Simulation summary

With r2SCAN+rVV10, we obtain for C16H15F6N2P (space group P-1) a formation enthalpy of -0.54 eV/atom.